DFT results

At the r²SCAN level, the Ag-Ir-Sn compound AgIr$_{2}$Sn$_{2}$ (space group P-3m1, #164) shows a cell volume per atom of 19.0 A^3/atom.